DFT results

PBEsol on HSE06 geometries gives the (H<sub>i</sub>–N<sub>O</sub>) defect complex in monoclinic HfO<sub>2</sub> (No. 14) (charge -1, spin 1/2, on the O site with 3 Hf at a mean 2.08 Å, about C1 symmetry, nucleus: Hf with 7 O at 2.06 to 2.24 Å, 3.38 Å from the atom with the most spin) (remark: hardly checked against measurements for such a metal; this charge is never the stable one; the orbital term is left out, and may be large; the isotropic part lacks core polarization) an isotropic component of the ¹⁷⁷Hf hyperfine tensor of 16.9 MHz and a ¹⁷⁷Hf dipolar HFC A<sub>dip</sub> (A∥ = A<sub>iso</sub> + 2A_dip) of -1.09 MHz.